AlAsSe4 [C2/c]
functional: r2SCAN+rVV10
computed band gap: 1.0 eV

LaCrF6 [R-3m]
functional: hybrid DFT (HSE06)
computed band gap: 5.8 eV

C12H12N6O4 [P-1]
functional: hybrid DFT (HSE06)
computed band gap: 4.0 eV

GdInO3 [Pnma]
functional: DFT (r2SCAN)
computed band gap: 3.4 eV

quaternary Heusler VCoRuSi
functional: hybrid DFT (HSE06)
computed band gap: 0.5 eV

Li2ThGeSe4 [P2/m]
functional: DFT (r2SCAN)
computed band gap: 1.3 eV

Ta2PdAl3 [P63/mmc]
functional: DFT (r2SCAN)
computed band gap: 0.0 eV

ordered Mg0.5Hg0.5Cl [R-3m]
functional: hybrid DFT (HSE06)
computed band gap: 2.0 eV

Sr4CaCr2O6S2 [P-4m2]
functional: DFT (r2SCAN)
computed band gap: 1.8 eV

C10H6N4O4S2 [P2_1/c]
functional: hybrid DFT (HSE06)
computed band gap: 2.1 eV

Cs3PuNb2O8 [P-3m1]
functional: hybrid DFT (HSE06)
computed band gap: 3.5 eV

AcAlWO6 [P-31c]
functional: hybrid DFT (HSE06)
computed band gap: 4.5 eV